| formula | space group | system | theory | remark | result |
|---|---|---|---|---|---|
| low-density a-InGaZnO₄ model with ρ = 4.75 g·cm⁻³ | - | O atom (bonded to 1 In, 1 Ga and 1 Zn; to 2 In, 1 Ga and 1 Zn without the defect; 2.36 Å from the defect) at an O vacancy (charge +2; the missing O was bonded to 2 In and 1 Zn; nearest metals In at 2.2 Å, Zn at 2.3 Å, In at 2.4 Å, Ga at 3.2 Å and In at 3.5 Å) | DFT (r2SCAN) | not checked against measurements; a learned potential made the glass; includes a lasting rearrangement of the glass; without the cell's charged background, about 0.2 eV higher per unit of positive charge; with the core hole its sign may differ | initial-state O 1s binding-energy shift (relative to its element's mean in the defect-free film) 0.36 eV; initial-state O 1s binding-energy shift (relative to the same atom without the defect) 0.39 eV |
| Ir₂Y₅ | C2/c | r2SCAN structure, axes b < c < a | r2SCAN + SOC + Boltzmann transport with a constant mean free path | the same calculation in r2SCAN missed its lab check | apparent carrier density from the size of the mean Hall coefficient at 295 K 4.93 ×10²² cm⁻³; Hall mobility at 295 K per nm of mean free path 0.268 cm²/(V s) |
| fragmentation of gaseous HN₃ into N₂ and NH⁻ upon electron capture | - | parent molecule: hydrazoic acid | r2SCAN-D4//ωB97X-D3(BJ) | not checked against measurements | thermochemical threshold energy at 0 K 0.76 eV |
| decomposition reaction MoI₄(g) → Mo(s) + 2I2(g) | - | - | optB88-vdW//rev-vdW-DF2 | this method missed its lab check, putting depositions too far uphill | electronic reaction energy 1.18 eV; reaction free energy with each gas at 1 bar (200 °C) 0.69 eV; reaction free energy with each gas at 1 bar (300 °C) 0.59 eV; reaction free energy with each gas at 1 bar (400 °C) 0.50 eV |
| elementary step Al(C₂H₅)₃Cl* + TaCl₄* → Al(C₂H₅)₂Cl* + Ta(C₂H₅)Cl₄* on Al-terminated Al₃Ta(110) | - | - | harmonic transition-state theory on optB88-vdW//rev-vdW-DF2 | the same calculation in rev-vdW-DF2 missed its lab check on barriers; the program warned about an electronic state; the surface itself rearranges | log10 of the forward rate constant in s⁻¹ (200 °C, per site at unit coverages) -6.2; log10 of the forward rate constant in s⁻¹ (300 °C, per site at unit coverages) -3.2; log10 of the forward rate constant in s⁻¹ (400 °C, per site at unit coverages) -1.0 |
| NH₂/NH-terminated β-Si₃N₄(0001) with 6.0 NH₂ nm⁻² and 6.0 NH nm⁻² | - | C atom (in C6H18HfN3; bonded to 3 H and C; one of 2 alike) of the adsorbed product of the step N-Hf(NEtMe)3* + NH3 → N-Hf(NH2)(NEtMe)2* + HNEtMe (earlier: Hf(NEtMe)4 binds at N-H and loses NEtMe as HNEtMe), coverage 0.67 per nm² | r2SCAN+rVV10 | the product may have lower forms | bond length C-H 1.09 Å; bond length C-C 1.53 Å; height above the adsorbate-free surface's top heavy atom 2.9 Å |
| polar Pca2₁ phase of ZrO₂ with 3.12 cat.% La and 3.12 cat.% Nb | - | stress-free, one quasi-random Zr30LaNbO64 cell, uniform polarization reversal with the polar and spacer layers swapping roles | r2SCAN+rVV10 | not checked against measurements; the band's highest image may be no saddle; another path to the same state is lower | switching barrier 94.6 meV per formula unit |
| H⁺ release from CH₄S forming CH₃S⁻ in aqueous medium | - | ligand, in any protonation state: methanethiolate | LC-ωPBE-D3(BJ)/SMD//B3LYP-D4 with no outer waters and a literature proton hydration energy | the same calculation in ωB97M-V/SMD missed its lab check; the method's mean absolute error on like measurements is 3.8 log units | pKa at 25 °C 23.1 |
| alpha-GeTe | R3m | Zr substitutional on Ge | G0W0 from r2SCAN + r2SCAN+rVV10 relaxation energies | not converged with the cell's size; spin-orbit coupling matters here, and is left out; less sure for a partly filled d or f shell; a charge may not be stable; not checked against measurements | transition level above valence band (+2/+1) 0.53 eV |
| non-crystalline In–Ga–Zn oxide with [In]:[Ga]:[Zn] = 1:1:2 | - | In atom (neighbours O at 2.10, 2.16, 2.17, 2.18, 2.23 and 2.30 Å; nearest metal Zn at 3.11 Å; 3.36 Å from the defect) at interstitial H (charge 0; as H on metal; nearest metals Zn at 1.7 Å, In at 1.8 Å, Zn at 2.7 Å, Ga at 3.3 Å and In at 3.4 Å) | DFT (r2SCAN) | a learned potential made the glass; the structure isn't a minimum in HSE06; this form is never the stable one in HSE06 | net s spin on the atom (in its PAW sphere) -0.003 electrons; net p spin on the atom (in its PAW sphere) -0.003 electrons; net d spin on the atom (in its PAW sphere) 0.001 electrons |
| oxygen vacancy near the a-SiO₂/a-InGaZnO₄ interface (model 2) | - | 0.5 Å into the amorphous SiO2 from interface 2, total charge +1, reaction: H in the O vacancy → the vacancy + H on a nearby anion | HISS | one path at one site in one model; not checked against measurements | forward barrier 3.03 eV |
| gas-phase dissociative ionization e⁻ + SnF4(PMe3) → SnF3(PMe3) + F⁺ + 2 e⁻ | - | - | PBE0-D3(BJ)//ωB97X-D3(BJ) | not checked against measurements | thermochemical threshold energy at 0 K 22.16 eV |
| decomposition of chemisorbed or physisorbed SiF₃N(CH₃)₂ to surface-bound SiF₂N(CH₃)₂ and F on Ni/Si-terminated NiSi(111) | - | - | harmonic transition-state theory on RPBE//rev-vdW-DF2 | the saddle is mainly another motion than the bond's breaking; the reactant is unbound in this method, so this means little | log10 of the forward rate constant in s⁻¹ (200 °C) 4.4; log10 of the forward rate constant in s⁻¹ (300 °C) 5.7; log10 of the forward rate constant in s⁻¹ (400 °C) 6.6 |
| amorphous In-Ga-Zn oxide (In:Ga:Zn = 2:1:2) | - | O atom (bonded to 1 In, 1 Ga and 2 Zn; 2.51 Å from the defect) at an O vacancy (charge 0; the missing O was bonded to 2 In and 2 Zn; nearest metals Zn at 1.6 Å, Zn at 1.7 Å, In at 1.9 Å, In at 2.6 Å and Ga at 3.4 Å) | HSE06 on r2SCAN geometries | such values missed their lab check; a learned potential made the glass | quadrupole coupling C_Q of ¹⁷O -2.63 MHz |
| dissociation of adsorbed CHNH into HCN* and H* on Si-terminated t-MoSi₂(112) (tetragonal) | - | - | harmonic transition-state theory on RPBE//rev-vdW-DF2 | - | log10 of the forward rate constant in s⁻¹ (200 °C) 4.7; log10 of the forward rate constant in s⁻¹ (300 °C) 6.2; log10 of the forward rate constant in s⁻¹ (400 °C) 7.3 |
| clean Cu(111) surface | - | tetrakis(ethylmethylamido)hafnium adsorbed on a full inhibitor layer of butanethiol (bound by BuSH → C4H9S* + ½ H2; 6.1 per nm²), less one molecule per cell,, 1.48 nm² cell, gas at 10 Pa | transition-state theory on optB88-vdW//r2SCAN+rVV10 | not checked against measurements; with estimated vibrations | log10 of the equilibrium fractional coverage by the intact molecule, ignoring reactions (250 °C) -8.5 |